Calculated properties

1. rhombohedral indium gallium zinc oxide (#160), point defect Sn_{Ga}, ordered host, defect charge +1, defect density 1E20/cm³, carrier scattering of phonons omitted, direction-averaged: PBEsol (partly with r²SCAN force constants) + T-matrix and Boltzmann transport (remark: the same calculation in r2SCAN missed its lab check on dopants that give free carriers; the defect's scattering is probably a little low; the real, disordered material conducts heat much less well) lattice thermal conductivity at 300 K with a boundary scattering length of 20 nm 5.12 W m⁻¹ K⁻¹, lattice thermal conductivity at 300 K with a boundary scattering length of 100 nm 9.03 W m⁻¹ K⁻¹, lattice thermal conductivity at 300 K with a boundary scattering length of 1000 nm 15.4 W m⁻¹ K⁻¹
2. a-In-Zn-O (cation ratio In:Zn = 1:1), In atom (bonded to 6 O at 2.12 to 2.28 Å), no defects, quench #1: LAK on r²SCAN geometries (remark: such values missed their lab check, which had only other elements; a learned potential made the glass) ¹¹⁵In quadrupolar coupling constant C_Q -91 MHz
3. amorphous SiO2 with 4.1 OH per nm², reaction [CO2]H* + RuO4 → [CO2]ORuO2(OH)* at a full inhibitor layer of HCOOH (bound by HCOOH + OH* → CHO2* + H2O; 4.1 per nm²), 1.45 nm² cell: optB88-vdW//r²SCAN+rVV10 (remark: not checked against measurements; one patch of a glass that a learned potential made; the slab has a lower form) reaction energy before product desorption, relative to the separated reactants -2.03 eV
4. gas-phase ion-pair formation e⁻ + Y(MeCp)2 → Y(MeCp)⁺ + MeCp⁻ + e⁻: B2GP-PLYP-D3(BJ)//ωB97X-D3(BJ) (remark: not checked against measurements) thermodynamic threshold energy at 0 K 7.95 eV
5. isolated neutral Rb–I diatomic system, lowest state identified, negative values mean the iodine end is negative: scalar-relativistic r²SCAN dipole moment with the atoms 1.3 Å apart -0.14 D, dipole moment with the atoms 1.4 Å apart -0.33 D, dipole moment with the atoms 1.5 Å apart 0.61 D, dipole moment with the atoms 1.6 Å apart 0.28 D, dipole moment with the atoms 1.8 Å apart -2.09 D, dipole moment with the atoms 2 Å apart -4.67 D
6. 0.5 ML O(3-fold hollow)/Mo(110)-(2×1), C atom (bonded to 3 H and C) of intact adsorbed BuNH2, surface coverage 0.89 nm⁻²: PBEsol ΔSCF on r²SCAN+rVV10 geometries (remark: its lab check passed, but had no case like this; the hole is probably overscreened in this small cell) E_B(C 1s) (E_F = 0, calibrated to one experimental line) 284.68 eV
7. cubic tantalum (#229), (123)[11-1] shear loading, all other σ_ij = 0: RPBE (remark: not checked against measurements; the structure may change to another form before the highest stress; the functionals may not fail in the same way) engineering shear strain γ at the ideal shear strength 23.4 %
8. loss of the cyclo-CH2CHCHCHCHCH ligand from Ru(cyclo-CH2CHCHCHCHCH)(CO)3* to the Ru(0001) surface, leaving Ru(CO)3*: r²SCAN+rVV10//rev-vdW-DF2 (remark: the same calculation in rev-vdW-DF2 missed its lab check; the saddle is mainly another motion than the bond's breaking) E_a from the adsorbed reactant 0.16 eV